According to r2SCAN, Bi1 Cr1 Ti5 V1 [R3m] has a ρ_calc of 6.71 g/cc, a decomposition energy (negative if stable) of 97 meV atom⁻¹, an E_coh per atom of 4.24 eV/atom and a density of states at the Fermi level of 0.65 per eV per atom. According to r2SCAN, Ge2 S6 V3 [R-3] has a ρ_calc of 3.95 g/cc, a decomposition energy (negative if stable) of 53 meV atom⁻¹ and an E_coh per atom of 4.48 eV/atom. At the r²SCAN+rVV10 level, K3 Mn2 Sb3 Te1 Ti1 [Cm] shows a ρ_calc of 3.69 g/cc, a decomposition energy (negative if stable) of 166 meV atom⁻¹ and an E_coh per atom of 3.07 eV/atom. At the r2SCAN level, Sn2 W3 [Pmmn] shows a ρ_calc of 12.64 g/cc, a decomposition energy (negative if stable) of 81 meV atom⁻¹, an E_coh per atom of 6.00 eV/atom and a density of states at the Fermi level of 0.43 per eV per atom. According to r2SCAN, B1 Li5 O4 [Pbca] has a ρ_calc of 2.34 g/cc, a decomposition energy (negative if stable) of 44 meV atom⁻¹ and an E_coh per atom of 4.79 eV/atom. At the r2SCAN level, YCoC [P4/mmm] shows a ρ_calc of 5.77 g/cc, a decomposition energy (negative if stable) of 67 meV atom⁻¹, an E_coh per atom of 5.79 eV/atom and a density of states at the Fermi level of 0.34 per eV per atom. At the r²SCAN+rVV10 level, ordered NiTe₀.₅S₀.₅ [C2/m] shows a ρ_calc of 6.72 g/cc, a decomposition energy (negative if stable) of 4 meV atom⁻¹, an E_coh per atom of 4.22 eV/atom and a density of states at the Fermi level of 0.47 per eV per atom. At the r²SCAN+rVV10 level, As4 Rh1 [C2/c] shows a ρ_calc of 6.72 g/cc, a decomposition energy (negative if stable) of 134 meV atom⁻¹, an E_coh per atom of 3.88 eV/atom and a density of states at the Fermi level of 0.30 per eV per atom. At the r2SCAN level, As6 Co2 Fe4 Li5 [P2] shows a ρ_calc of 4.98 g/cc, a decomposition energy (negative if stable) of 52 meV atom⁻¹ and an E_coh per atom of 3.55 eV/atom. At the r²SCAN+U level, BaLaFe3O7 [P21] shows a ρ_calc of 4.99 g/cc and a decomposition energy (negative if stable) of 47 meV atom⁻¹. According to r2SCAN, BeGeN2 [I-42d] has a ρ_calc of 4.95 g/cc and an E_coh per atom of 5.07 eV/atom. According to r²SCAN+rVV10, FeAlSb [P3m1] has a ρ_calc of 5.52 g/cc, a decomposition energy (negative if stable) of 57 meV atom⁻¹, an E_coh per atom of 3.96 eV/atom and a density of states at the Fermi level of 0.25 per eV per atom.